Simulation summary

compound, system, theory, remark, result
Sc-substituted Al site at the metastable Al3Sc(111)–N-terminal wurtzite AlN(000-1) coincidence-lattice interface, "antisite areal density 1/1.16 nm⁻², 4:13 coincidence-site supercell, twisted by 13.9°, with 3.2% and 3.2% strain on AlN", r2SCAN meta-GGA, "not checked against measurements; an idealized interface, with no sites tried inside the AlN; the clean interface may be only metastable; the fracture surfaces are metastable; the conductor would break within itself first; includes a transfer of charge that parted faces wouldn't have", free-surface segregation energy from a substitutional site in bulk Al3Sc (negative if bound) (antisite atom on the AlN fracture surface) -6.32 eV
Mn in place of Sc at the Al3Sc(111)/2L graphene coincidence interface, "one solute in every 0.87 nm², 3:16 surface cells coincident, 30° twist, graphene lattice strained by 1.8% and 1.8%", r2SCAN+rVV10, "not checked against measurements; an idealized interface, with no sites tried inside the graphene", "ΔEFS of a substitutional solute, bulk Al3Sc site to Al3Sc fracture surface (negative if bound) -0.56 eV"